crystal & space group & case & measured & functional & remark & result \\
\hline
Sr$_{2}$Ca$_{2}$SbBiO & #107 & -2% uniaxial strain along [001] & - & r2SCAN+D4+SOC & - & volume 27.6 Å3/atom \\
wurtzite CdO & #186 & - & CdO (Fm-3m): optical gap = 2.1 eV (mostly optical data, may exceed electronic gap) & PBE0 & - & calculated E$_{gap}$ 1.76 eV \\
ScSiTe$_{3}$ & #162 & - & - & r2SCAN+D3(BJ) & - & lowest q = 0 optical phonon frequency ν$_{opt}$ (minus sign if imaginary) 58.31 cm^-1 \\
WMo8 & I4/mmm & - & - & EAM (force field) & - & volume 15.7 Å3/atom \\
LiAlSn$_{2}$O$_{6}$ & #146 & - & - & r2SCAN meta-GGA & doubtful & orientationally averaged effective hole mass (harmonic average) 2.050 m_e \\
Pd$_{2}$B & #58 & -3.6% biaxial strain in the (100) plane & - & GGA-PBEsol & without LO-TO splitting & highest-frequency Γ mode without LO–TO splitting 632 cm^-1 \\
NaSr$_{2}$InI$_{2}$Br$_{4}$ & #1 & - & - & r2SCAN+D3(BJ) & - & volume 38.5 Å3/atom \\
W$_{2}$OF$_{8}$ & #12 & +1.2% biaxial strain in the (001) plane & - & rVV10 & - & lowest q = 0 optical phonon frequency ν$_{opt}$ (minus sign if imaginary) 30.18 cm^-1 \\
Mn$_{4}$CN & #43 & - & - & HSE06 hybrid DFT & doubtful & net magnetic moment μ 2.40 μB per atom \\
NaCdPS4 & I-4 & - & - & MACE-MPA-0 (machine-learned potential) & - & compression modulus 24 GPa \\
Hg5AuCu2 & I4/mmm & - & - & MACE-MPA-0 (machine-learned potential) & - & volume 19.6 Å3/atom \\
ZnTiN2 & I-42d & - & - & r2SCAN meta-GGA & - & lowest q = 0 optical phonon frequency ν$_{opt}$ (minus sign if imaginary) 158.1 cm^-1; lattice thermal conductivity at 300 K, averaged over x, y and z 27.39 W/m-K; c-axis phonon thermal conductivity κ$_{ph}$ at T = 300 K 29.61 W/m-K; average lattice thermal conductivity of the isotopically pure crystal at 300 K 28.52 W/m-K \\
Sc4BiSb3 & Cmmm & - & - & HSE06 hybrid DFT & - & E$_{form}$ -1.07 eV per atom \\
MoCu & Pmma & - & - & r2SCAN meta-GGA & - & density 9.732 g/cm^3; average nearest-neighbor distance ⟨d$_{NN}$⟩ 2.600 Å; cell length a 4.361 Å; unit cell dimension b 2.626 Å; unit-cell edge length c 4.753 Å; Cu-site bond length averaged over the 12 nearest neighbours 2.678 Å \\
HfPtSi & #216 & - & - & rSCAN & - & CBM effective mass 1.05 m_e \\
BaScF$_{5}$ & #123 & on the lattice of BaYF5 & - & r2SCAN meta-GGA & doubtful: two programs disagree under PBEsol & lowest q = 0 optical phonon frequency ν$_{opt}$ (minus sign if imaginary) -132.2 cm^-1 \\
AuZn$_{2}$Ga & #160 & - & - & GGA-PBEsol & - & lowest q = 0 optical phonon frequency ν$_{opt}$ (minus sign if imaginary) 78.48 cm^-1 \\
Cs$_{2}$SiCl$_{6}$ & #225 & - & - & r2SCAN meta-GGA & - & lowest q = 0 optical phonon frequency ν$_{opt}$ (minus sign if imaginary) 55.28 cm^-1; lattice thermal conductivity at 300 K, averaged over x, y and z 0.895 W/m-K; average lattice thermal conductivity of the isotopically pure crystal at 300 K 0.905 W/m-K \\
Ca$_{6}$S$_{5}$Te & #12 & - & - & HSE06 hybrid DFT & - & density 2.966 g/cm^3; average nearest-neighbor distance ⟨d$_{NN}$⟩ 2.825 Å; cell length a 7.135 Å; unit cell dimension b 12.35 Å; unit-cell edge length c 7.122 Å; angle β between the conventional lattice vectors a and c 109.5 degrees \\
HfRu$_{2}$Si$_{2}$ & #139 & on the lattice of HfNi2Si2 & - & revTPSS & - & calculated E$_{gap}$ 0.00 eV \\
Mg$_{2}$SeTe & #156 & -1% biaxial strain in the (0001) plane & - & r2SCAN meta-GGA & - & E(ε) − E(0) 1.426 meV/atom; ⟨σ$_{∥}$⟩ (tension positive) -0.766 GPa \\
AlSiO$_{3}$ & #162 & - & - & GGA-PBEsol & - & elastic modulus C$_{33}$ 201.7 GPa; elastic modulus C$_{44}$ 40.24 GPa; highest phonon frequency at q = 0 for the cell used in the calculation 819.7 cm^-1; VRH Poisson's ratio 0.283; polycrystalline P-wave velocity 9.053 km s⁻¹; polycrystalline shear wave velocity 4.981 km s⁻¹ \\
Cd$_{2}$HgSe$_{3}$ & #9 & -0.75% biaxial strain in the (001) plane & - & Stillinger-Weber (force field) & - & lowest q = 0 optical phonon frequency ν$_{opt}$ (minus sign if imaginary) 60.41 cm^-1 \\
Sc$_{4}$GaC$_{2}$Sb & #187 & - & - & r2SCAN meta-GGA & - & E$_{form}$ -0.80 eV per atom \\